Computed values

With transition-state theory on rev-vdW-DF2//r²SCAN+rVV10, we obtain for TiBr4 adsorbed on a full inhibitor layer of butanethiol (bound by BuSH → C4H9S* + ½ H2; 5.7 per nm²) on clean Ru(0001) (surface cell area 1.57 nm², p = 10 Pa) (remark: not checked against measurements; with estimated vibrations) a log10 of the fractional coverage of physisorbed or chemisorbed intact molecules in equilibrium with the gas at 400 °C, not counting reactions of -9.0. Calculations on tetraisopropoxohafnium adsorbed on a full inhibitor layer of (dimethylamino)trimethylsilane (bound by SiMe3(NMe2) + H* → SiC3H9* + C2H7N; 2.5 per nm²), less one molecule per cell, on a-HfO₂ with an OH site density of 6.7 sites/nm² (surface cell area 1.19 nm², p = 10 Pa) with transition-state theory on r²SCAN+rVV10 (remark: not checked against measurements; one patch of a glass that a learned potential made; with estimated vibrations) yield a log10 of the fractional coverage of physisorbed or chemisorbed intact molecules in equilibrium with the gas at 250 °C, not counting reactions of -5.0. Calculations on bis(ethylcyclopentadienyl)ruthenium adsorbed on a full inhibitor layer of phenylphosphonic acid (bound by PhPO3H2 → PC6H6O3* + ½ H2; 4.5 per nm²) on clean (100) surface of TiN (surface cell area 1.78 nm², p = 10 Pa) with transition-state theory on rev-vdW-DF2//r²SCAN+rVV10 (remark: not checked against measurements; its electronic state is in doubt; with estimated vibrations) yield a log10 of the fractional coverage of physisorbed or chemisorbed intact molecules in equilibrium with the gas at 250 °C, not counting reactions of -8.7. With transition-state theory on optB88-vdW//r²SCAN+rVV10, we obtain for bis(ethylcyclopentadienyl)ruthenium adsorbed on a full inhibitor layer of butanethiol (bound by BuSH → C4H9S* + H*; 0.7 per nm²) on SiO₂ (amorphous, dried, strained exposed Si, 1.4 free OH/nm²) (surface cell area 1.45 nm², p = 10 Pa) (remark: not checked against measurements; one patch of a glass that a learned potential made; the slab has a lower form; with estimated vibrations) a log10 of the fractional coverage of physisorbed or chemisorbed intact molecules in equilibrium with the gas at 250 °C, not counting reactions of -4.2.